Cu2GaBS4 (Ama2) was studied in r²SCAN, where its mean atomic volume equals 16.3 Å^3/atom.
Within GGA-PBEsol, In3Cu2Co2Sb3(11-20) surface (P3m1) (d_slab = 4.1 Å) is found to have an avg. NN distance rNN of 2.502 Å, a film thickness (nucleus to nucleus) of 3.591 Å and a minimum nearest-neighbour distance of 2.437 Å.
V substituting for Se in Li4SeO5 (C2/c) (1 in 4) was studied in r²SCAN, where its calculated maximum bandgap in the neighbourhood of the Fermi energy equals 2.523 eV and its calculated electronic gap between occupied and empty levels equals 0.519 eV.
Within GGA-PBEsol, a Si dopant on a Rh site in WRh3 (P63/mmc) (site fraction 1/18) is found to have a mean density of states in a window of roughly ±0.4 eV centred on EF of 0.707 states/eV per atom.